Calculated properties

| formula | case | functional | remark | average bulk-referenced IP of the two surfaces [eV] |
|---|---|---|---|---|
| free-standing (110) slab of tetragonal (P42/nmc) HfO2 with 8 cation layers | hkl in the 3.6 × 3.6 × 5.2 Å cell setting, 2 H2O/26 Å² adsorbed on each face | r2SCAN+rVV10 | the same calculation in HSE06 missed its lab check; it may have no barrier to the lower form; sensitive to the arrangement of H; only metastable; the k-mesh can miss a band edge | 5.95 |